| Formula | Symmetry | Case | Method | Remark | Result |
|---|---|---|---|---|---|
| lanthanum yttrium tungsten nitride (LaYW<sub>2</sub>N<sub>6</sub>) | Amm2, no. 38 | - | DFT (r2SCAN) | doubtful | direction-averaged hole mass m<sub>h</sub> (harmonic mean) 1.387 m_0 |
| Ta-Pt-Ga compound Ta<sub>2</sub>PtGa<sub>3</sub> | R-3m, no. 166 | - | hybrid DFT (HSE06) | - | electronic density of states near the Fermi level (within about 0.2 eV) 0.283 states/eV per atom |
| Bi<sub>3</sub>SbTe<sub>4</sub>S<sub>2</sub> | Pm, no. 6 | - | HSE06+D3(BJ) | - | effective mass of electrons 0.09 m_0 |
| manganese palladium platinum oxide (MnPdPt<sub>2</sub>O<sub>6</sub>) | Cmmm, no. 65 | - | hybrid DFT (HSE06) | not the ground state | mean atomic volume 11.2 A^3/atom |
| Zr<sub>3</sub>SiS | Cmcm, no. 63 | - | hybrid DFT (HSE06) | - | frequency of the lowest Γ-point optical mode (negative values denote imaginary frequencies) 106.8 cm-1 |
| MAX-phase GaMo<sub>2</sub>C | - | +2% biaxial strain in the (0001) plane | HSEsol | - | electronic density of states near the Fermi level (within about 0.2 eV) 0.432 states/eV per atom; strain energy per atom 6.358 meV per atom; average in-plane stress (σ<sub>xx</sub> + σ<sub>yy</sub>)/2 (tensile > 0) 4.301 GPa |
| β-MoB<sub>2</sub> | - | at 5 GPa | DFT-PBEsol | - | electronic density of states near the Fermi level (within about 0.2 eV) 0.303 states/eV per atom |
| LaPt3B | P4mm | - | DFT-PBEsol | without LO-TO splitting | highest phonon wavenumber at q = 0 (without LO–TO splitting) 574 cm-1 |
| TiSn3Te8 | P2/m | - | rVV10 | - | mean atomic volume 32.3 A^3/atom |
| barium calcium zinc antimonide (BaCaZnSb<sub>2</sub>) | Cmc2<sub>1</sub>, no. 36 | - | DFT-PBEsol | without LO-TO splitting | highest phonon wavenumber at q = 0 (without LO–TO splitting) 227 cm-1 |
| TeS<sub>2</sub> | R-3m, no. 166 | -2% biaxial strain in the (0001) plane | r2SCAN+D3(BJ) | - | strain energy per atom 7.511 meV per atom; average in-plane stress (σ<sub>xx</sub> + σ<sub>yy</sub>)/2 (tensile > 0) -2.512 GPa |
| Ir-Pd-Cu-Al compound IrPdCuAl | F-43m, no. 216 | - | hybrid DFT (HSE06) | - | bulk modulus K 208 GPa |
| indium selenide (In<sub>3</sub>Se<sub>2</sub>) | C2/m, no. 12 | - | HISS | - | calculated electronic band gap 0.00 eV |
| WMnO₄ | No. 65 | - | AM05 | - | magnetization M 0.00 μB/atom |
| Nb₂MnVPt₄ | No. 65 | - | AM05 | - | electronic density of states near the Fermi level (within about 0.2 eV) 0.744 states/eV per atom; electron spin polarization in an energy window around E<sub>F</sub> 7.40 %; largest local magnetic moment (spin contribution) 2.904 μB |
| Ta2FeCoPt4 | Cmmm | on the lattice of Ta2FeCoNi4 | DFT (r2SCAN) | - | electronic density of states near the Fermi level (within about 0.2 eV) 0.276 states/eV per atom; electron spin polarization in an energy window around E<sub>F</sub> -7.12 %; largest local magnetic moment (spin contribution) 2.166 μB |